First-principles data

Q: What does transition-state theory on r2SCAN+rVV10 give for the reaction Ta(NtBu)(NMe2)3 → C10H26N4Ta* + H* (by C-H scission; Ta(NtBu)(NMe2)3 = (tert-butylimido)tris(dimethylamido)tantalum) at a full inhibitor layer of (dimethylamino)trimethylsilane (bound by SiMe3(NMe2) → SiC5H14N* + ½ H2; 1.9 per nm²) on bare Ru(0001) (1.57 nm² cell, gas at 10 Pa) (remark: not checked against measurements; an unconfirmed saddle; the inhibitors move aside, over an unknown barrier; with estimated vibrations)?
A: The Arrhenius activation energy of the reaction from the adsorbed state (250 °C) is 1.17 eV and the log10 of the rate constant of the reaction from the adsorbed state in s⁻¹ (250 °C) is -2.4.

Task: estimate the transition-state theory on ωB97M-V//r2SCAN+rVV10 result for the reaction O-H* + Si(NCO)4 → O-Si(NCO)3* + HNCO on methylated amorphous SiO2 (a model of SiOCH), with 2.8 Si-CH3 and 1.4 OH per nm² (1.45 nm² cell, gas at 10 Pa) (remark: r2SCAN+rVV10 missed its lab check on sticking probabilities; one patch of a glass that a learned potential made; the slab may have a lower form).
Answer: Arrhenius activation energy of the reaction from the adsorbed state (250 °C) 1.48 eV, log10 of the rate constant of the reaction from the adsorbed state in s⁻¹ (250 °C) -1.5, log10 of the reverse rate constant in s⁻¹ (250 °C) -5.4 and log10 of the reaction probability per collision (250 °C) -12.6

Q: What does transition-state theory on r2SCAN+rVV10 give for the reaction [C6H5N]H* + LaCp3 → [C6H5N]La(C5H5)2* + CpH (LaCp3 = tris(cyclopentadienyl)lanthanum) at a full inhibitor layer of aniline (bound by aniline + OH* → C6H6N* + H2O; 4.2 per nm²), less one molecule per cell, on non-crystalline HfO<sub>2</sub> with 6.7 surface OH groups per square nanometer (cell footprint 1.19 nm², gas pressure set to 10 Pa) (remark: not checked against measurements; one patch of a glass that a learned potential made; with estimated vibrations)?
A: The Arrhenius activation energy of the reaction from the adsorbed state (250 °C) is 1.99 eV, the log10 of the prefactor of the reaction from the adsorbed state in s⁻¹ (250 °C) is 13.1, the log10 of the rate constant of the reaction from the adsorbed state in s⁻¹ (250 °C) is -6.0, the log10 of the reverse rate constant in s⁻¹ (250 °C) is 10.5 and the log10 of the reaction probability per collision (250 °C) is -15.1.

Q: What does transition-state theory on r2SCAN+rVV10 give for the reaction [C3H4F3S]* + HfCl4 → Cl* + [C3H4F3S]HfCl3 at a full inhibitor layer of CF3C2H4SH (bound by CF3C2H4SH → C3H4SF3* + ½ H2; 6.1 per nm²), less one molecule per cell, on bare copper(111) (cell footprint 1.48 nm², gas pressure set to 10 Pa) (remark: not checked against measurements; from a constrained structure, not a true saddle; the reference layer relaxed to a lower form; with estimated vibrations)?
A: The Arrhenius activation energy of the reaction from the adsorbed state (250 °C) is 1.99 eV, the log10 of the prefactor of the reaction from the adsorbed state in s⁻¹ (250 °C) is 12.7, the log10 of the rate constant of the reaction from the adsorbed state in s⁻¹ (250 °C) is -6.5 and the log10 of the reaction probability per collision (250 °C) is -19.8.